With MACE-MPA-0 (machine-learned potential), we obtain for TiTaGe2Si2 (space group C2/m) a shear modulus (Hill average) of 77.01 GPa, a Young's modulus (Hill average) of 195.0 GPa, a Poisson's ratio (Hill average) of 0.266, a longitudinal speed of sound in a polycrystal of 5.585 km/s, a transverse speed of sound in a polycrystal of 3.154 km/s and an elastic Debye temperature of 420.0 K.
Calculations on GaCdAsS (space group R3m) with PET-OMAD-S+D3(BJ) (machine-learned potential) yield a shear modulus (Hill average) of 25.87 GPa, a Young's modulus (Hill average) of 68.78 GPa, an elastic constant C11 of 105.1 GPa, an elastic constant C12 of 47.55 GPa, an elastic constant C13 of 43.77 GPa and an elastic constant C33 of 125.5 GPa.
Calculations on Zn2PtPdIr2Ca4 (space group Cm) with PET-OMAD-S (machine-learned potential) yield a shear modulus (Hill average) of 37.20 GPa, a Young's modulus (Hill average) of 97.83 GPa, a highest zone-centre vibration of the computed cell of 241.1 cm⁻¹, an energy of mixing from Ca2IrPdZn and Ca2IrPtZn in the Imm2 structure of 0.467 meV/atom, a Poisson's ratio (Hill average) of 0.315 and a longitudinal speed of sound in a polycrystal of 4.127 km/s.
Calculations on B5N3PAs (space group Imm2) with PBEsol yield a shear modulus (Hill average) of 215.3 GPa, a Young's modulus (Hill average) of 501.4 GPa, a Poisson's ratio (Hill average) of 0.164, a Vickers hardness (empirical estimate) of 32.51 GPa and a longitudinal speed of sound in a polycrystal of 11.48 km/s.
With PBEsol, we obtain for Nb3Ta3As3Sb2P (space group C2) a shear modulus (Hill average) of 86.22 GPa, a Young's modulus (Hill average) of 221.2 GPa, a highest zone-centre vibration of the computed cell of 360.7 cm⁻¹, an energy of mixing from TaNbAsP and TaNbAsSb in the Imm2 structure of 37.70 meV/atom, a Poisson's ratio (Hill average) of 0.283 and a longitudinal speed of sound in a polycrystal of 5.301 km/s.
Calculations on Li2CaMgCl6 (space group R3) with PET-MAD-S 1.6+D3(BJ) (machine-learned potential) yield a shear modulus (Hill average) of 18.06 GPa, a Young's modulus (Hill average) of 46.27 GPa, an elastic constant C11 of 58.21 GPa, an elastic constant C12 of 23.02 GPa, an elastic constant C13 of 23.42 GPa and an elastic constant C33 of 61.08 GPa.
Calculations on GaYF6 (space group Fm-3m) with PBEsol yield a shear modulus (Hill average) of 39.22 GPa, a Young's modulus (Hill average) of 103.4 GPa, an elastic constant C11 of 238.3 GPa, an elastic constant C12 of 23.17 GPa and an elastic constant C44 of 16.79 GPa.
With r²SCAN, we obtain for Al2BAs3 (space group I-4m2) a shear modulus (Hill average) of 56.24 GPa, a Young's modulus (Hill average) of 139.3 GPa, an elastic constant C11 of 168.7 GPa, an elastic constant C12 of 28.61 GPa and an elastic constant C13 of 60.33 GPa.
With rigid-ion Morse (force field), we obtain for SrCoO2 (space group P3121) a shear modulus (Hill average) of 22.88 GPa, a Young's modulus (Hill average) of 62.54 GPa, an elastic constant C11 of 120.0 GPa, an elastic constant C12 of 76.91 GPa, an elastic constant C13 of 56.66 GPa and an elastic constant C33 of 95.82 GPa.
Calculations on Li2ZnSiS4 (space group Pmn21) with SevenNet-l3i5 (machine-learned potential) yield a shear modulus (Hill average) of 18.57 GPa, a Young's modulus (Hill average) of 48.71 GPa, a Poisson's ratio (Hill average) of 0.311, a longitudinal speed of sound in a polycrystal of 5.239 km/s, a transverse speed of sound in a polycrystal of 2.741 km/s and an elastic Debye temperature of 337.5 K.
With PET-MAD-S 1.6 (machine-learned potential), we obtain for AgLaCa2F8 (space group I4/mmm) a shear modulus (Hill average) of 36.18 GPa, a Young's modulus (Hill average) of 94.04 GPa, an elastic constant C11 of 128.4 GPa, an elastic constant C12 of 44.15 GPa, an elastic constant C13 of 52.28 GPa and an elastic constant C33 of 153.1 GPa.
With MACE-MPA-0 (machine-learned potential), we obtain for Ba2AlO3Cl (space group P4/nmm) a shear modulus (Hill average) of 33.67 GPa, a Young's modulus (Hill average) of 83.70 GPa, an elastic constant C11 of 111.6 GPa, an elastic constant C12 of 76.02 GPa, an elastic constant C13 of 30.64 GPa and an elastic constant C33 of 53.26 GPa.
With SevenNet-l3i5 (machine-learned potential), we obtain for GaMgP (space group P4/nmm) a shear modulus (Hill average) of 19.95 GPa, a Young's modulus (Hill average) of 53.30 GPa, an elastic constant C11 of 84.69 GPa, an elastic constant C12 of 63.40 GPa, an elastic constant C13 of 30.70 GPa and an elastic constant C33 of 76.70 GPa.
With SevenNet-l3i5 (machine-learned potential), we obtain for Rh6Al2HfSc3 (space group Immm) a shear modulus (Hill average) of 28.03 GPa, a Young's modulus (Hill average) of 79.66 GPa, a highest zone-centre vibration of the computed cell of 259.4 cm⁻¹, an energy of mixing from ScHfRh2 and ScAlRh2 in the Fm-3m structure of 23.13 meV/atom, a Poisson's ratio (Hill average) of 0.421 and a longitudinal speed of sound in a polycrystal of 4.906 km/s.
With SevenNet-0 (machine-learned potential), we obtain for BaTeF6 (space group Fm-3m) a shear modulus (Hill average) of 14.30 GPa, a Young's modulus (Hill average) of 38.44 GPa, an elastic constant C11 of 106.7 GPa, an elastic constant C12 of 8.52 GPa, an elastic constant C44 of 4.11 GPa and a Poisson's ratio (Hill average) of 0.345.
Calculations on PtZnScMg (space group P4mm) with PET-MAD-S 1.6 (machine-learned potential) yield a shear modulus (Hill average) of 38.91 GPa, a Young's modulus (Hill average) of 100.2 GPa, an elastic constant C11 of 108.2 GPa, an elastic constant C12 of 75.14 GPa, an elastic constant C13 of 58.50 GPa and an elastic constant C33 of 106.3 GPa.
Calculations on Nb4AlSiC2 (space group P-6m2) with MACE-MPA-0 (machine-learned potential) yield a shear modulus (Hill average) of 88.69 GPa, a Young's modulus (Hill average) of 227.4 GPa, an elastic constant C11 of 274.8 GPa, an elastic constant C12 of 120.0 GPa, an elastic constant C13 of 127.6 GPa and an elastic constant C33 of 263.0 GPa.
Calculations on SnSrSe2 (space group P4/mmm) with PBEsol yield a shear modulus (Hill average) of 26.03 GPa, a Young's modulus (Hill average) of 66.53 GPa, a highest zone-centre vibration of the computed cell of 169.4 cm⁻¹, a Poisson's ratio (Hill average) of 0.278, a longitudinal speed of sound in a polycrystal of 3.970 km/s and a transverse speed of sound in a polycrystal of 2.201 km/s.
Calculations on SnAlNaSe4 (space group I-4) with PET-OMat-S (machine-learned potential) yield a shear modulus (Hill average) of 9.36 GPa, a Young's modulus (Hill average) of 23.91 GPa, an elastic constant C11 of 30.64 GPa, an elastic constant C12 of 9.45 GPa, an elastic constant C13 of 14.59 GPa and an elastic constant C33 of 22.58 GPa.
Calculations on SnCu2Br6 (space group R-3) with vdW-DF2 yield a shear modulus (Hill average) of 6.67 GPa, a Young's modulus (Hill average) of 17.38 GPa, an elastic constant C11 of 34.23 GPa, an elastic constant C12 of 12.84 GPa, an elastic constant C13 of 6.15 GPa and an elastic constant C33 of 19.92 GPa.
With MACE-MPA-0 (machine-learned potential), we obtain for ZnRhSr2 (space group R3m) a shear modulus (Hill average) of 11.13 GPa, a Young's modulus (Hill average) of 28.69 GPa, an elastic constant C11 of 58.30 GPa, an elastic constant C12 of 28.74 GPa, an elastic constant C13 of 7.04 GPa and an elastic constant C33 of 26.88 GPa.
Calculations on AlSc2LuN4 (space group R3m) with PBEsol yield a shear modulus (Hill average) of 145.8 GPa, a Young's modulus (Hill average) of 355.7 GPa, an elastic constant C11 of 414.1 GPa, an elastic constant C12 of 122.3 GPa, an elastic constant C13 of 96.56 GPa and an elastic constant C33 of 447.5 GPa.
Calculations on ordered MgAl1.5Ga0.5O4 (space group Cm) with MACE-MPA-0+D3(BJ) (machine-learned potential) yield a shear modulus (Hill average) of 115.9 GPa, a Young's modulus (Hill average) of 293.5 GPa, a highest zone-centre vibration of the computed cell of 772.4 cm⁻¹, an energy of mixing from MgAl2O4 and MgGa2O4 in the Cmcm structure of 3.714 meV/atom, a Poisson's ratio (Hill average) of 0.266 and a longitudinal speed of sound in a polycrystal of 9.093 km/s.
Calculations on In3P2Sb (space group P-4m2) with PBEsol yield a shear modulus (Hill average) of 26.18 GPa, a Young's modulus (Hill average) of 68.10 GPa, an elastic constant C11 of 96.73 GPa, an elastic constant C12 of 30.23 GPa, an elastic constant C13 of 44.98 GPa and an elastic constant C33 of 78.91 GPa.